formula & symmetry & theory & result \\
\hline
CsRb3P2O7 & No. 12 & r2SCAN with spin–orbit coupling & spin splitting of the valence band 0.00 meV; α (VB spin splitting) 0.00 eV Å; SOC-induced conduction-band spin splitting 0.00 meV; conduction-band spin-splitting coefficient α 0.00 eV Å \\
CaGe4O9 & No. 5 & r2SCAN with spin–orbit coupling & spin splitting of the valence band 4 meV; SOC-induced conduction-band spin splitting 0.00 meV \\
K6SrI8 & No. 225 & r2SCAN with spin–orbit coupling & spin splitting of the valence band 0.00 meV; α (VB spin splitting) 0.00 eV Å; SOC-induced conduction-band spin splitting 0.00 meV; conduction-band spin-splitting coefficient α 0.00 eV Å \\
Cs2CuPS4 & No. 70 & r2SCAN with spin–orbit coupling & spin splitting of the valence band 0.00 meV; α (VB spin splitting) 0.00 eV Å; SOC-induced conduction-band spin splitting 0.00 meV; conduction-band spin-splitting coefficient α 0.00 eV Å \\
PbCdOCl2 & P21/c & r2SCAN with spin–orbit coupling & spin splitting of the valence band 0.00 meV; α (VB spin splitting) 0.00 eV Å; SOC-induced conduction-band spin splitting 0.00 meV; conduction-band spin-splitting coefficient α 0.00 eV Å \\
N2BrCl & C2/c & r2SCAN with spin–orbit coupling & spin splitting of the valence band 0.00 meV; α (VB spin splitting) 0.00 eV Å; SOC-induced conduction-band spin splitting 0.00 meV; conduction-band spin-splitting coefficient α 0.00 eV Å \\
C4H4Li2O6 & P21/c & r2SCAN with spin–orbit coupling & spin splitting of the valence band 0.00 meV; α (VB spin splitting) 0.00 eV Å; SOC-induced conduction-band spin splitting 0.00 meV; conduction-band spin-splitting coefficient α 0.00 eV Å \\
BaB2O4 & Imma & r2SCAN with spin–orbit coupling & spin splitting of the valence band 0.00 meV; α (VB spin splitting) 0.00 eV Å; SOC-induced conduction-band spin splitting 0.00 meV; conduction-band spin-splitting coefficient α 0.00 eV Å \\
Li3TaO4 & No. 13 & r2SCAN with spin–orbit coupling & spin splitting of the valence band 0.00 meV; α (VB spin splitting) 0.00 eV Å; SOC-induced conduction-band spin splitting 0.00 meV; conduction-band spin-splitting coefficient α 0.00 eV Å \\
GaNpO4(OH)2 & No. 2 & r2SCAN with spin–orbit coupling & spin splitting of the valence band 0.00 meV; α (VB spin splitting) 0.00 eV Å; SOC-induced conduction-band spin splitting 0.00 meV; conduction-band spin-splitting coefficient α 0.00 eV Å \\
CaPbSiO5 & No. 15 & r2SCAN with spin–orbit coupling & spin splitting of the valence band 0.00 meV; α (VB spin splitting) 0.00 eV Å; SOC-induced conduction-band spin splitting 0.00 meV; conduction-band spin-splitting coefficient α 0.00 eV Å \\
LaHCl2 & No. 194 & r2SCAN with spin–orbit coupling & spin splitting of the valence band 0.00 meV; α (VB spin splitting) 0.00 eV Å; SOC-induced conduction-band spin splitting 0.00 meV; conduction-band spin-splitting coefficient α 0.00 eV Å \\